[r2SCAN] Na2CaGeCl6 [R3], at 2 GPa (remark: without LO-TO splitting): highest Γ-point phonon frequency = 255 cm⁻¹